Computed values

- Ta$_{2}$O$_{5}$ in #65, (100) surface, 9.7 Å thick layer: r²SCAN surface energy 0.88 J/m²